r2SCAN gives the (111) surface plane of BaSF (space group #12) a semilocal ionisation energy of 4.49 eV and a semilocal electron affinity of 1.73 eV.